ωB97M-V//r²SCAN+rVV10 predicts that the etch step (*O)SiF3 + HF(g) + NH3(g) → *OH + NH3(g) + SiF4(g) (HF breaking the last Si-O back bond, with NH3 as the proton's relay; once the site has reacted with 2 HF) on amorphous SiO2 with 4.1 OH per nm² (at a site where one Si atom starts bonded to F at 1.56, F at 1.57, F at 1.57, O at 1.60 Å, 1.45 nm² cell) (remark: not checked against measurements; one patch of a glass that a learned potential made; one site of one small amorphous model; the surface is metastable, as it has a lower form) has an E_ads of both molecules together before reaction (negative if bound) of -1.23 eV, an energy of the separated products relative to the separated reactants of -0.16 eV, an energy of the adsorbed products relative to the separated reactants, before desorption of -1.04 eV and an E_des of both gaseous products of 0.87 eV.
RPBE predicts that the pseudomorphic Al_2ML/Ru(0001) surface (remark: the added element's arrangement is assumed) has an E_vac − E_F of 3.86 eV.
ωB97M(2)//PBE0-D3(BJ) predicts that the gas-phase reaction AlF3 + H2O → AlF2(OH) + HF (remark: not checked against measurements; the saddle lies below the separated products; the barrier from the reactants' complex may be much higher) has a one-step activation enthalpy at 298 K relative to the separated reactants of 13.4 kJ mol⁻¹.
r²SCAN predicts that an O atom (neighbours Ga at 1.89 Å (which has 4 O), Zn at 1.95 Å (3 O), Zn at 2.08 Å (4 O), In at 2.20 Å (6 O); 2.5 Å from the defect) at interstitial H (charge 0; as H on metal; nearest metals Zn at 1.7 Å, Zn at 1.9 Å, In at 2.7 Å, Ga at 2.9 Å and Ga at 3.1 Å) in a-InGaZnO4 obtained at a quenching rate of 270 K ps⁻¹ (remark: a learned potential made the glass; the structure isn't a minimum in HSE06; this form is never the stable one in HSE06) has an isotropic ¹⁷O hyperfine constant a_iso of -10.5 MHz, a ¹⁷O hyperfine principal value (smallest in magnitude) of -0.3 MHz, a principal value of A(¹⁷O) with the second-largest magnitude of -0.4 MHz and a ¹⁷O hyperfine tensor eigenvalue of greatest magnitude of -30.7 MHz.
r²SCAN+rVV10 predicts that the reaction Hf(NMe2)4 → HfC8H24N4(H)* (in which the surface's O-H bond parts, with what it took from the surface in brackets; Hf(NMe2)4 = tetrakis(dimethylamido)hafnium) at a full inhibitor layer of (diethylamino)trimethylsilane (bound by SiMe3(NEt2) + H* → SiC3H9* + C4H11N; 2.5 per nm²), less one molecule per cell, on amorphous HfO2 surface bearing 6.7 OH groups per nm² (lateral cell area: 1.19 nm²) (remark: one patch of a glass that a learned potential made) has a reacting N-H distance at the transition state of 1.35 Å and a reacting O-H distance at the transition state of 1.18 Å.